Formula & Functional & Remark & Result \\
\hline
homogeneous gas reaction in which In(CH$_{3}$)$_{3}$ and TiCl$_{4}$ swap ligands to yield In(CH$_{3}$)$_{2}$Cl and Ti(CH$_{3}$)Cl$_{3}$ & r2SCAN-D4//ωB97X-D3(BJ) & not checked against measurements; part of the path wasn't followed, so the barrier may be higher & transition-state enthalpy at 298 K (relative to the separated reactants, singlet path) -0.9 kJ/mol \\
bimolecular gas-phase insertion step SiF$_{2}$ + CuI → Cu(SiF$_{2}$I) & r2SCAN-D4//ωB97X-D3(BJ) & the same calculation in ωB97M-V missed its lab check on activation energies; part of the path wasn't followed, so the barrier may be higher & transition-state enthalpy at 298 K (relative to the separated reactants, singlet path) -120.1 kJ/mol \\
homogeneous gas reaction in which NbI$_{5}$ and BCl$_{3}$ swap ligands to yield NbClI$_{4}$ and BCl$_{2}$I & PW6B95-D3(BJ)//ωB97X-D3(BJ) & not checked against measurements & transition-state enthalpy at 298 K (relative to the separated reactants, singlet path, step 2 of 2) 15.3 kJ/mol \\
the gas-phase ligand exchange Ru(CH3)Cp(CO)2 + GeH4 → RuHCp(CO)2 + GeH3CH3 & ωB97M-V//ωB97X-D3(BJ) & not checked against measurements; part of the path wasn't followed, so the barrier may be higher; a far lower saddle may exist & transition-state enthalpy at 298 K (relative to the separated reactants, singlet path, step 1 of 2) 194.3 kJ/mol \\